Hf<sub>3</sub>ZrO<sub>8</sub> (P1) by r²SCAN+D3(BJ) (remark: doubtful: it includes the strain energy of another functional's geometry) → ΔE<sub>mix</sub> vs. P21/c HfO<sub>2</sub> and P21/c ZrO<sub>2</sub> 0.457 meV per atom